At the RPBE//r2SCAN+rVV10 level, the etch step (*Si)2(*SiF)SiF + Cl2(g) → (*Si)2SiClF + *SiClF (Cl2 breaking the Si-Si dimer bond) on (2×1) Si(100) with one fluorine atom chemisorbed on each atom of the surface dimers (1.18 nm² surface cell) (remark: r2SCAN+rVV10 missed its lab check on barriers; a lower path may exist; for an etchant aimed at that atom, though a free one may go elsewhere) shows an E_a (from the adsorbed state) of 0.53 eV, a TS energy relative to isolated reactants of 0.71 eV and an overall activation energy (maximum energy increase from any state to any subsequent state) of 0.71 eV.

According to HSE06-D3(BJ)//r2SCAN+rVV10 with a ωB97M-V cluster correction, the etch step (*Ge)2(*GeI)GeI + HF(g) → (*Ge)2(*GeI)GeF + HI(g) (HF replacing I) on (2×1) Ge(100) with I on every dimer atom, one each (1.28 nm² surface cell) (remark: r2SCAN+rVV10 missed its lab check on barriers) has an E_a from the adsorbed state of 1.48 eV, a transition state energy with respect to the separated reactants of 1.30 eV and a reverse barrier height referenced to the adsorbed products of 1.01 eV.